First-principles data

Al3AsSb2 (Imm2) by GGA-PBE (remark: without LO-TO splitting) -> highest phonon wavenumber at q = 0 (without LO–TO splitting) 335 cm-1
Ti3MoS7Se (P3m1), +2.4% uniaxial strain along [11-20] by PBE+D3(BJ) -> unit-cell edge length a 3.275 Å, lattice constant c 23.56 Å, volumetric mass density 4.056 g/cc, average distance from each atom to its closest neighbor 2.422 Å, shortest bond length from S to its first coordination sphere 2.386 Å, d_max from S to its first coordination shell 2.443 Å
tetragonal Nb5Ge3 by PW91 -> theoretical band gap 0.00 eV; vs observed: band gap = 0 eV (a metal, no gap)
TaRe (Cmmm), +1% uniaxial strain along [010], other dimensions held by PET-OMat-S (machine-learned potential) (remark: without LO-TO splitting) -> highest phonon wavenumber at q = 0 (without LO–TO splitting) 191 cm-1
La4Zr3O12 (R-3, #148), biaxial ε∥ = -1%, (0001) plane by GGA-PBEsol (remark: doubtful) -> hole effective mass (harmonic mean over directions) 1.148 mₑ
Zn2SSe (P3m1), P3m1 order with 12% unlike pairs by PET-OMat-S (machine-learned potential) -> atomic volume 21.9 Å³/atom
Al2NP (P3m1, #156) by DFT-LDA -> c44 54.28 GPa
Mg4ScCrO7 (P63/mmc, #194) by PBE+U -> theoretical E_CBM − E_VBM over the mesh k-points only (may exceed the true Eg, taken as 0 if below 0.1 eV) 0.00 eV